First-principles data

Formula & Method & Unrelaxed work of separation [J/m²] & Spacing [Å] & Work function of the contact [eV] & Change of vacuum level on adding the sheet [eV] \\
\hline
ML MoSi$_2$N$_4$ supported on Cr(100) & r2SCAN+rVV10 & 1.27 & 2.20 & 4.12 & -0.663 \\